compound & symmetry & theory & remark & result \\
\hline
Au$_{4}$SiP & R$\bar{3}$m, #166 & PET-OMat-S (machine-learned potential) & - & B$_{0}$ 96 GPa \\
Cd$_{3}$BeTe$_{4}$ & P$\bar{4}$3m, #215 & MS2 & doubtful: it includes the strain energy of another functional's geometry & formation energy -0.38 eV/atom \\